Calculations on the (100) surface of BaMn2PAs (I4mm) (3.8 Å film) with r²SCAN (remark: doubtful: it includes the strain energy of another functional's geometry) yield a surface energy of 0.93 J m-2. Calculations on Hf₃Sc₂N₄ (P3̄m1) with r²SCAN yield a unit-cell parameter a of 3.200 angstrom, a lattice constant c of 12.96 angstrom, a theoretical density of 9.845 g/cm^3, a mean distance to the closest neighbouring atom of 2.237 angstrom and a minimum interatomic distance of 2.229 angstrom. Calculations on the (100) surface of CdHgS2 (Pna21) (14.3 Å film) with GGA-PBEsol yield an E_vac − E_CBM of 4.92 eV. Calculations on Si replacing Al (site 1 of 4) in Al₆As₅Sb (Pmm2) (1 of 12 replaced) with vdW-DF3-opt1 (remark: doubtful: it includes the strain energy of another functional's geometry) yield a substitution energy of 1.77 eV. With MACE-MPA-0 (machine-learned potential), we obtain for Ni₄Sr₄SbAs₃N₂ (P1) a polycrystalline transverse sound velocity of 1.867 km/s and a ΘD (elastic) of 229.9 K. Calculations on a (101) surface slab of Ga₂CuTe₄ (around 10 Å in thickness, indices relative to the ordered structure's axes, outermost Te exchanged for S) with r²SCAN yield a density of states N(E) averaged over approximately EF ± 0.2 eV of 0.630 states/eV per atom. Calculations on a neutral P-on-In antisite (next to 4 P) in In2Al4P5Sb (P3m1) (36-atom cell) with r²SCAN yield an average outward movement of the atoms coordinating the defect site of -0.093 angstrom and a maximum host-atom displacement of 0.168 angstrom. With GGA-PBEsol, we obtain for the AgYSe₂ (001) surface (P2₁2₁2₁) (d_slab = 6.8 Å) an IP of 5.96 eV. Calculations on Cu replacing Cr (8-fold site) in Au₅Cr₃ (Cmmm) (dopant: Cu, 8.33%) with GGA-PBEsol (remark: not the ground state) yield a density of states N(E) averaged over approximately EF ± 0.4 eV of 0.759 states/eV per atom, a spin polarisation in the vicinity of the Fermi level of 42.59 %, a net spin magnetisation per cell of 43.89 μB and a largest local magnetic moment (spin contribution) of 3.665 μB. With HSE, we obtain for Sc4BiTe3 (Pmm2) a calculated band gap of 0.00 eV. With HSE, we obtain for Pb₃Pd₂NiLu₃ (P6̄) a formation energy from the elements of -0.72 eV atom⁻¹. Calculations on a two-dimensional structure of 4H-cadmium(II) bromide (1 monolayer) with HSE06+D3 yield a calculated direct band gap of 4.546 eV. As measured, bulk CdBr2 (R-3m) has a band gap of 4.47 eV.